Computed values

We ran HSE06 ΔSCF on r²SCAN+rVV10 geometries on a surface Zn atom (bonded to 3 O, and to N of the adsorbate; 1.1 Å below the adsorbate-free surface's top heavy atom) beside the adsorbed product of the step O-H* + Sn(iPr)(NMe2)3 → O-Sn(iPr)(NMe2)2* + HNMe2 on hydroxylated (0001) slab of wurtzite ZnO (bridging OH: 5.6 nm⁻²) (coverage 0.92 per nm²) (remark: its lab check passed, but had no case like this; the slab has an unscreened polarization field; the slab's own field lowers the top's lines by roughly 0.2 eV against the substrate's; its calibration, in a metal, may not carry over; the product may have lower forms) and found that its Zn 2p3/2 core-level binding energy (CLBE, from the surface's pre-adsorption vacuum level, aligned to one measured peak) is 1024.18 eV.